We ran DFT (PBEsol) on a neutral In vacancy in Sc3Pt4In in R-3m (32-atom cell, from the pure elements) (remark: doubtful) and found that its defect formation energy is 2.14 eV. We ran DFT (r2SCAN) on substitutional oxygen (OP) in a sheet of P (1 in 48) and found that its lattice constant a is 3.252 Å, its lattice constant b is 4.655 Å, its height between the outermost atoms is 2.589 Å, its mean distance from the doped site to its 3 nearest neighbours is 2.131 Å and its change in area per atom is -0.690 %. We ran DFT (PBEsol) on substitutional lead on the magnesium site (PbMg) in MgSc4Ag2Zn in #166 (1 in 4) and found that its substitution energy is -1.05 eV. When LiCd2GaS4 in #121 is calculated with hybrid DFT (HSE06), the calculated widest gap near the Fermi level is 3.099 eV and the calculated gap between filled and empty levels is 3.099 eV. When TiFe2Al5 in #139 is calculated with EAM (force field) (remark: without LO-TO splitting), the top optical phonon is 295 cm-1. We ran PBEsol+D3(BJ) on MgCd3Te4 in #215 and found that its hole mass (harmonic mean over directions) is 0.225 m_e, its shear modulus (Hill average) is 12.00 GPa, its Young's modulus (Hill average) is 32.99 GPa, its elastic constant C11 is 53.38 GPa, its elastic constant C12 is 39.18 GPa and its elastic constant C44 is 17.05 GPa. We ran DFT (r2SCAN) on a (100) slab of La6AgGa in #139 (8.0 Å film) and found that its calculated band gap is 0.00 eV. When Sc4Ni3PtSe14 in #166 is calculated with DFT (r2SCAN), the volume is 21.0 Å³/atom.